{"formula": "Sr2Pd3O8", "sg": "C2/m", "xc": "GGA-PBE", "net spin moment [Bohr magnetons per atom]": 0.00}
{"formula": "KFeO3", "sg": "No. 227", "xc": "r2SCAN+U", "net spin moment [Bohr magnetons per atom]": 0.60}